Calculated properties

Zr incorporated on the Sc sublattice (Zr_Sc) in calcite-type ScBO₃ (at the allowed chemical potentials that minimize its formation energy) was studied in r2SCAN with HSE06 band edges, where its formation energy for E_F in the middle of the band gap equals -0.61 eV.

Interstitial H in Y4GeTe4 [C2/m] (in the growth that favours it most) was studied in r2SCAN+rVV10 with HSE06 band edges, where its formation energy for E_F in the middle of the band gap equals 0.91 eV.